Computed values

Q: What does rev-vdW-DF2 give for 1,3-cyclohexadiene adsorbed on Cu(111) (chd: 1,3-cyclohexadiene)?
A: The shortest bond from adsorbate C to surface Cu is 2.31 Å and the longest C-C bond length within the adsorbate is 1.53 Å.